Task: estimate the r2SCAN shifted to the HSE06 gap+SOC result for Rb3Pb2Br3Cl4 in Imm2.
Answer: calculated onset energy in excess of the band gap E$_g$ 0.01 eV, photon energy at which the direct absorption coefficient reaches 10 μm⁻¹ 3.10 eV, α$_{dir}$(589 nm) 0.00 per μm and ideal solar cell efficiency for a 0.5 μm thick absorber with direct absorption only 18.4 %

Task: estimate the r2SCAN+rVV10 result for CoSb$_2$Se$_4$ in C2/m, No. 12.
Answer: electron effective mass along the b axis 9.1 m₀, electron effective mass at 14° from [101] 20 m₀ and conduction-band effective mass along the [10−1] axis 31 m₀

Task: estimate the r²SCAN result for Cr$_2$Mo$_2$V$_5$ in P-1, No. 2.
Answer: formation enthalpy 0.00 eV per atom

Q: What does r²SCAN give for Pt$_{19}$Sr$_5$ in R-3m, No. 166?
A: The orbital-resolved DOS at E$_F$ for Sr 4d (eV⁻¹ per Sr atom) is 0.12 and the orbital-resolved DOS at E$_F$ for Pt 5d (eV⁻¹ per Pt atom) is 0.58.